Simulation summary

RuPSe (P21/c) | r²SCAN | effective mass of electrons: 1.19 mₑ
AuCuBa4As2 (P4/nmm), periodic 2/2 multilayer | mTASK (remark: doubtful) | effective mass of electrons: 0.19 mₑ
BiLuO4 (C2/c) | PBEsol | effective mass of electrons: 0.24 mₑ
Ga4Co4CaSr (P2/c), periodic 2/2 multilayer | HSE06 | effective mass of electrons: 0.30 mₑ
In2As2TeSSe4 (P3m1), periodic 1/1 multilayer | MVS | effective mass of electrons: 0.28 mₑ
MnLi2Br2Cl2 (Pmm2), periodic 2/2 multilayer | PBEsol | effective mass of electrons: 1.72 mₑ
Ba2KCsSb2 (P-3m1), periodic 1/1 multilayer | TPSS | effective mass of electrons: 0.35 mₑ
HZO (HfZrO4) (Pm), periodic 1/1 multilayer | HLE17 (remark: doubtful) | effective mass of electrons: 1.45 mₑ